## Hf₂S₆Ti [P-3m1], +1% (0001) biaxial strain
rVV10 results
computed energy gap: 0.36 eV

## Na2ZnGeTe4 [I-4]
PBEsol results
lowest zone-center optical phonon frequency (negative if imaginary): 25.14 1/cm

## AgCl₃Mg [R-3], +1.5% (0001) biaxial strain
PBEsol results
strain-induced change in total energy: 1.765 meV atom⁻¹
average in-plane stress (tensile positive): 0.887 GPa

## HfO₁₀Ta₂W [P4mm]
CHGNet 0.3.0 (machine-learned potential) results
mean atomic volume: 14.8 Å³/atom

## CdHgPb₂STe₃ [Pm]
LDA results
highest phonon frequency at q = 0 for the cell used in the calculation: 268.5 1/cm

## B₂Nb₄SbSn [P-6m2], fixed Nb₄B₂SnAs cell
rSCAN results
electronic density of states near the Fermi level (within about 0.2 eV): 0.291 states/eV per atom

## ZnHgS2 [Pmn21]
HSE06 results
mean atomic volume: 23.9 Å³/atom

## Al₂CuZr [Cmcm]
MGGAC results
electronic density of states near the Fermi level (within about 0.2 eV): 0.611 states/eV per atom